First-principles data

[PET-OMat-S (machine-learned potential)] AgAl (11-20) surface [P-6m2, No. 187], film 7.3 angstroms in thickness: γ_surf = 0.83 J/m²
[PBEsol] geikielite (magnesium titanate), (0001) slab, film 4.6 angstroms in thickness: γ_surf = 1.18 J/m²